corundum (Al2O3), C_O, defect charge of -2 | DFT (r2SCAN) | on-site IFC of C (softest axis) 16.9 eV/Å² | C self-force constant in the principal direction of intermediate stiffness 36.5 eV/Å² | largest eigenvalue of the on-site force-constant matrix of C 45.9 eV/Å²
bixbyite In2O3 [Ia-3, no. 206], C_In, In site of point symmetry C2, +1 charge state, C displaced on relaxation to an interstitial-like position next to the vacated site | hybrid DFT (HSE06) (remark: rough, as an atom is too loosely held to be harmonic) | on-site IFC of C (softest axis) 25.8 eV/Å² | C self-force constant in the principal direction of intermediate stiffness 61.9 eV/Å² | largest eigenvalue of the on-site force-constant matrix of C 74.2 eV/Å²
cubic BAs, C_As, defect charge of -1 | hybrid DFT (HSE06) (remark: from a small supercell, whose images affect the defect strongly) | C self-force constant (same in all directions) 20.4 eV/Å²
cubic BN, C_B, defect charge of +1 | DFT (PBEsol) | C self-force constant (same in all directions) 39.2 eV/Å²
m-HfO2, C_O, O site with CN = 3, net defect charge -2 e | DFT (PBEsol) | on-site IFC of C (softest axis) 5.7 eV/Å² | C self-force constant in the principal direction of intermediate stiffness 19.5 eV/Å² | largest eigenvalue of the on-site force-constant matrix of C 37.6 eV/Å²
InP, C_In, defect charge of +1 | hybrid DFT (HSE06) | C self-force constant (same in all directions) 12.1 eV/Å²
zinc-blende BP [F-43m, no. 216], C_B, defect charge of +1 | DFT (PBEsol) | C self-force constant (same in all directions) 18.8 eV/Å²
Ge, C_i, q = +1, 1 unpaired spin | DFT (PBEsol) (remark: rough, as its electronic state depends on the k-points; the host's gap nearly or wholly closes in this functional; the force constants are rough; sensitive to a small gap between the defect's levels) | on-site IFC of C (softest axis) 1.7 eV/Å² | C self-force constant in the principal direction of intermediate stiffness 20.7 eV/Å² | largest eigenvalue of the on-site force-constant matrix of C 23.0 eV/Å²